When rhombohedral K$_2$SiTe$_3$O$_{12}$ [R$\bar{3}$m] is calculated with HSE, the computed smallest direct gap is 3.01 eV, the computed E$_g$^SOC is 2.88 eV and the computed E$_g$^dir (with SOC) is 3.02 eV.

When NiSb(PO4)2 [P21/m] is calculated with HSE, the computed smallest direct gap is 1.10 eV.

When monoclinic CsAgBaCl$_4$ [P2$_1$/m] is calculated with HSE, the computed smallest direct gap is 4.78 eV and the computed E$_g$^SOC is 4.70 eV.

We ran HSE on monoclinic ErAuO$_3$ [P2$_1$/m] (remark: 4f levels left out) and found that its computed smallest direct gap is 2.72 eV, its computed E$_g$^SOC is 2.68 eV and its computed E$_g$^dir (with SOC) is 2.78 eV.

When orthorhombic RbAgPuS$_3$ [Cmcm] is calculated with HSE, the computed smallest direct gap is 1.55 eV.

When monoclinic Co$_2$TeO$_3$ [C2/c] is calculated with HSE, the computed smallest direct gap is 1.33 eV and the computed E$_g$^SOC is 1.18 eV.

When triclinic CdSnGe$_2$Cl$_8$ [P$\bar{1}$] is calculated with HSE, the computed smallest direct gap is 3.59 eV, the computed E$_g$^SOC is 3.33 eV and the computed E$_g$^dir (with SOC) is 3.57 eV.

When monoclinic PbSe$_3$ [P2$_1$/m] is calculated with HSE, the computed smallest direct gap is 0.53 eV, the computed E$_g$^SOC is 0.41 eV and the computed E$_g$^dir (with SOC) is 0.43 eV.

We ran HSE on LaAgCu2F8 [I-4] and found that its computed smallest direct gap is 3.88 eV.

We ran HSE on triclinic Ba$_6$Co$_{25}$S$_{27}$ [P$\bar{1}$] and found that its computed smallest direct gap is 0.95 eV.

We ran HSE on Ba3B2N4 [Immm] and found that its computed smallest direct gap is 2.66 eV and its computed E$_g$^SOC is 2.50 eV.

When monoclinic Li$_2$Y$_2$NpS$_6$ [C2/m] is calculated with HSE, the computed smallest direct gap is 2.94 eV.

When CrVO4 [Imma] is calculated with HSE, the computed smallest direct gap is 2.45 eV.

When chalcopyrite copper gallium diselenide [I$\bar{4}$2d] is calculated with HSE, the computed smallest direct gap is 1.35 eV and the computed E$_g$^SOC is 1.32 eV. Experiment gives it a band gap of 1.68 eV (chalcopyrite, 300 K) and a band gap of 1.68 eV (chalcopyrite).

When monoclinic PbPdBr$_5$ [C2/c] is calculated with r²SCAN+rVV10, the computed smallest direct gap is 0.12 eV.

We ran HSE on monoclinic KC$_4$O$_2$F$_2$ [P2/c] and found that its computed smallest direct gap is 5.29 eV and its computed E$_g$^SOC is 5.28 eV.